First-principles data

N migration (inward) at TaSi2(10-12) (Si termination), N coverage 1.0 × 10¹⁴ cm⁻², on-surface → subsurface (to 2.15 Å depth), lowest-energy site for each; RPBE on rescaled rev-vdW-DF2 geometries (remark: not checked against measurements); overall electronic energy barrier (w/o ZPVE) 2.23 eV
out-diffusion of hydrogen at the (0001) face of ruthenium, least tightly bound of 9 adsorbed H per cell (15.7 per nm²), returning to its most stable surface site from its most stable site up to 2.15 Å below, with the others kept on the surface; BEEF-vdW on rescaled rev-vdW-DF2 geometries (remark: not checked against measurements); overall electronic energy barrier (w/o ZPVE) 0.08 eV
α-quartz SiO2(10-10) with 7.6 vicinal silanols per nm², etch step (*O)3Si(OH) + HF(g) + NH3(g) → (*O)2SiF(OH) + *OH + NH3(g) (HF breaking the Si-O back bond, with NH3 as the proton's relay), A_cell = 1.31 nm²; HSE06-D3(BJ)//r2SCAN+rVV10 with a ωB97M-V cluster correction (remark: r2SCAN+rVV10 missed its lab check on barriers; a better way to the gas may need less); overall activation energy (maximum energy rise from any state to any later state, desorption included) 1.68 eV
hydroxylated monoclinic HfO2(-111) surface with terminal and bridging OH densities of 2.3 and 2.3 nm⁻², respectively, reaction O-H* + HfCp(NMe2)3 → O-Hf(C5H5)(NMe2)2* + HNMe2 (first ligand exchange), in-plane supercell area 1.31 nm²; r2SCAN+rVV10 (remark: this method missed its lab check on barriers; a barrierless path may exist; a higher saddle may lie on the way; a lower path may exist; includes a rearrangement after desorption); overall activation energy, largest rise from any state to a later one, with desorption included 0.03 eV
N migration (outward) at IrSi(011) (Si termination), axes b < a < c, 1.3 N atoms/nm², from its most stable site up to 2.15 Å deep to that on the surface; BEEF-vdW on rescaled rev-vdW-DF2 geometries (remark: not checked against measurements; a whole plane shifted sideways, so it may depend on the slab's size); overall electronic energy barrier (w/o ZPVE) 0.70 eV
stepped Cl-covered Si(001)-(2×1) with SB steps of the rebonded type, reaction H2(g) + Cl* → H* + HCl(g) (exchange with a surface group; the two bonds swap partners) at a surface Si atom that is rebonded to a step, in-plane supercell area 4.73 nm²; ωB97M-V//r2SCAN+rVV10 with a CCSD(T) cluster correction (remark: not checked against measurements; includes a rearrangement after desorption); overall activation energy, largest rise from any state to a later one, with desorption included 2.19 eV
Ge(100)-(2×1):OH,H with one OH and one H per dimer and the OH groups aligned along one side of the row, reaction O-H* + Ti(OiPr)4 → O-Ti(OiPr)3* + iPrOH (first ligand exchange), in-plane supercell area 1.28 nm²; rev-vdW-DF2//r2SCAN+rVV10 (remark: r2SCAN+rVV10 missed its lab check on barriers); overall activation energy, largest rise from any state to a later one, with desorption included 0.39 eV
Nb(110) with 0.8 F per nm² on its terrace, etch step *Nb + *F → NbF(g) (the Nb is an adatom, and takes F from the terrace), 1.23 nm² cell; r2SCAN+rVV10 (remark: not checked against measurements; a higher saddle may lie on the way; the open-shell product is less sure); overall energy barrier, desorption included (largest energy rise from any state to any later state) 5.36 eV